Calculated properties

crystal; case; method; remark; lower limit of log10 of the uptake rate on Cu(111) over that on SiO2 (150 °C); lower limit of log10 of the uptake rate on Cu(111) over that on SiO2 (250 °C); lower limit of log10 of the uptake rate on Cu(111) over that on SiO2 (350 °C); upper limit of log10 of the uptake rate on Cu(111) over that on SiO2 (150 °C); upper limit of log10 of the uptake rate on Cu(111) over that on SiO2 (250 °C); upper limit of log10 of the uptake rate on Cu(111) over that on SiO2 (350 °C)
clean Cu(111) surface versus an a-SiO2 surface with 4.1 OH groups per nm²; "initial uptake of HfCl4 after the inhibitor trichloro(propyl)silane (100 Pa; a layer with a one-molecule gap in each cell wherever it stays), precursor partial pressure 10 Pa"; transition-state theory on rev-vdW-DF2//r²SCAN+rVV10 (no better than guessing on published processes); "this method missed its lab check on sticking probabilities; first steps on ideal surfaces, not a film's selectivity; one patch of a glass that a learned potential made; the limits are for a further step that takes 1 s or no time; the slab has a lower form; this approach missed its lab check on selectivity; uptake on Cu(111) is rough"; -8.7; -9.8; -10.1; 0.1; 0.4; 0.9